crystal & symmetry & case & theory & remark & result & experiment \\
\hline
SnSiO$_4$ & #65 & (010) surface, 6.4 Å thin film & HSE06 & - & electron affinity (EA) 5.48 eV & - \\
hafnium zirconium sulfide Hf$_3$Zr$_2$S$_{10}$ & #12 & nanosheet, layer number N = 1 & PBE+D3(BJ) & - & electron affinity (EA) 5.25 eV & - \\
alpha-cristobalite SiO2 & P41212 & (001) surface, 8.8 Å film & HSE06@PBE & - & ionisation energy 9.48 eV & SiO2 (amorphous): ionisation energy 9.4 eV \\
niobium(III) nitride & - & (11$\bar{2}$0) slab, approximately 8 Å thick, with Hf on the outermost Nb sites & PBE & - & computed bandgap 0.00 eV & - \\
Ge$_3$Si$_3$N$_8$ & #174 & - & PBEsol+D3(BJ) & - & computed width of the largest electronic gap close to E$_F$ 2.985 eV; computed highest occupied to lowest unoccupied eigenvalue gap 2.985 eV & - \\
Zr$_4$PtZn intermetallic & #12 & - & LDA & - & N(E) within ~0.2 eV of E$_F$ 0.703 states/eV per atom & - \\
zirconium oxide & #68 & La$_{\mathrm{Zr}}$, +1.5% biaxial strain in the (110) plane, 1/8 doping & WC & - & net μ$_{spin}$ per cell 1 Bohr magnetons; maximum spin magnetic moment on a single atom 0.092 Bohr magnetons & - \\
Ta2VC3 & C2/c & (010) surface, 13.9 Å film & PBEsol & - & average distance from each atom to its closest neighbor 2.114 angstrom; film thickness (nucleus to nucleus) 12.39 angstrom; shortest interatomic distance 1.992 angstrom & - \\
lead dibromide & #166 & nanosheet, layer number N = 1 & rVV10 & - & enthalpy of formation -1.10 eV per atom & - \\
C11b niobium disilicide & #139 & (100) surface, 8.2 Å thin film & PBE & - & N(E) within ~0.2 eV of E$_F$ 0.528 states/eV per atom & - \\
PdAu intermetallic & #166 & +1% biaxial epitaxial strain on (0001), i.e. {111} referred to the cubic parent cell & PBEsol & - & lattice parameter along the a axis 2.846 angstrom; unit-cell edge length c 13.58 angstrom & - \\
In$_4$Se$_3$S & #160 & - & r²SCAN+rVV10 & - & conduction-band effective mass 0.12 m_0 & - \\
lithium manganese cobalt arsenide Li$_2$MnCoAs$_2$ & #115 & (001) surface, 18.7 Å thin film & PBE & doubtful & N(E) within ~0.2 eV of E$_F$ 0.564 states/eV per atom; spin polarisation in the vicinity of the Fermi level -2.02 %; maximum spin magnetic moment on a single atom 2.491 Bohr magnetons & - \\
CuFe & R-3m & (11-20) surface, 7.4 Å film & EAM (force field) & - & surface energy σ 1.70 J/m2 & - \\
PdNi intermetallic & #59 & (001) surface, 10.8 Å thin film & PBE & - & magnetization M 0.56 μB per atom & - \\
Pt$_2$GeSi & #31 & (100) surface, 9.1 Å thin film & RPBE & - & work function 4.72 eV & - \\
manganese bismuth telluride MnBi$_2$Te$_4$ & #166 & - & SevenNet-0+D3(BJ) (machine-learned potential) & - & enthalpy of formation -0.22 eV per atom & - \\
CoPtOSe & #160 & (11$\bar{2}$0) surface, 9.4 Å thin film & PBE & - & average distance from each atom to its closest neighbor 2.036 angstrom; film thickness (nucleus to nucleus) 8.400 angstrom; shortest interatomic distance 1.855 angstrom & - \\
iron molybdenum silicide FeMoSi$_2$ & #4 & (001) surface, 9.4 Å thin film & PBEsol & - & N(E) within ~0.2 eV of E$_F$ 0.937 states/eV per atom; spin polarisation in the vicinity of the Fermi level -12.46 %; maximum spin magnetic moment on a single atom 1.415 Bohr magnetons & - \\
M'-lutetium orthotantalate & #13 & (010) surface, 10.8 Å thin film & MACE-MPA-0 (machine-learned potential) & - & surface energy σ 0.77 J/m2 & - \\
W$_3$Ag intermetallic & #221 & (111) surface, 9.2 Å thin film & PET-OMat-S (machine-learned potential) & - & surface energy σ 2.23 J/m2 & - \\
MgCdZn3S5 & R3m & (11-20) surface, 5.8 Å film & r²SCAN & - & computed E$_g$ (direct) 3.109 eV & - \\
common salt & - & (001) slab, around 14 Å in thickness & r²SCAN & - & ionisation energy 7.03 eV & - \\
Pt$_5$Pd$_3$ intermetallic & #10 & In$_{\mathrm{Pd}}$ (next to 6 Pd and 6 Pt), with 8.33% indium & LDA & - & lattice parameter along the a axis 5.509 angstrom; b lattice parameter 2.741 angstrom; unit-cell edge length c 7.789 angstrom; average nearest-neighbor distance at the 12-coordinate dopant site 2.759 angstrom; atomic volume change ΔΩ/Ω$_0$ 0.892 % & - \\